DFT results

| Crystal | Symmetry | Method | Result |
|---|---|---|---|
| NiFeO(PO4) | C2/c, monoclinic | PBE, unrelaxed | average altermagnetic spin-splitting energy at the PBE level 0.066 eV; largest altermagnetic band splitting calculated with PBE 0.35 eV; maximum local magnetic moment (PBE) 3.59 μ_B |
| Fe(OH)2F | Cc, monoclinic | PBE, unrelaxed | average altermagnetic spin-splitting energy at the PBE level 0.030 eV; largest altermagnetic band splitting calculated with PBE 0.13 eV; maximum local magnetic moment (PBE) 3.67 μ_B |
| Fe2S3 | R-3c, rhombohedral | PBE, unrelaxed | average altermagnetic spin-splitting energy at the PBE level 0.060 eV; largest altermagnetic band splitting calculated with PBE 0.64 eV; maximum spin polarization of the current over all directions (PBE) 0.0 %; maximum local magnetic moment (PBE) 2.69 μ_B |
| NiO | P63/mmc, hexagonal | PBE, unrelaxed | average altermagnetic spin-splitting energy at the PBE level 0.010 eV; largest altermagnetic band splitting calculated with PBE 0.12 eV; maximum local magnetic moment (PBE) 1.36 μ_B |